Calculated properties

- EuCs$_2$F$_6$ in P-3m1: DFT-HSE06 computed least direct gap 2.05 eV
- Fr2NaAmI6 in Fm-3m: DFT-HSE06 computed least direct gap 1.80 eV